Simulation summary

| compound | functional | remark | segregation energy from its most stable site in bulk Cu (negative if bound) [eV] |
|---|---|---|---|
| Bi diffusion along the Σ9 (221)[11̄0] STGB in fcc Cu | r2SCAN | this method missed its lab check | -1.13 |